DFT results

| formula | system | functional | shortest Sb–C bond length (central atom to ligand) [Å] | center-to-ligand d<sub>max</sub>(Sb–C) [Å] | minimum C-Sb-C angle [°] | largest ∠C–Sb–C [°] |
|---|---|---|---|---|---|---|
| gaseous SbMe2(tBu) | name: (tert-butyl)dimethylantimony | ωB97X-D3(BJ) | 2.142 | 2.172 | 95 | 98 |